Calculated properties

* PtBiTe (P213), (001) surface, 13.5 Å film: GGA-PBEsol work function 4.32 eV
* RhTaO4 (I4_1md), (110) slab, 7.1 Å film: GGA-PBEsol ionization potential 6.56 eV
* alpha-LiBi, point defect Ge_Bi, 1 in 16: GGA-PBEsol density of states within about 0.4 eV of the Fermi level 0.335 states/eV per atom
* B2 MgRh, (110) slab, 10.9 Å film: GGA-PBE work function 4.32 eV